First-principles data

formula & space group & system & theory & energy relative to the unstrained cell [meV/atom] & mean in-plane stress, positive in tension [GPa] \\
\hline
tetragonal BaCu₂P₂ & I4/mmm & (100) biaxial strain, ε = +1.2% & PET-OMat-S (machine-learned potential) & 2.067 & 1.457 \\